First-principles data

WMoTe4 [P-6m2]
functional: PBE+D3(BJ)
remark: doubtful
total (electronic + ionic) dielectric constant: 18.6

BaTiO3 [Pm-3m], in the unit cell of PbTiO3
functional: SevenNet-l3i5 (machine-learned potential)
K0: 201 GPa
experimental value: unstrained BaTiO3 (cubic perovskite, Pm-3m): bulk modulus = 200 GPa

LaBiAl2O6 [I-42m]
functional: HSE06@PBE
calculated bandgap: 4.01 eV

InBr, sheet
functional: WC
calculated min. direct gap: 2.352 eV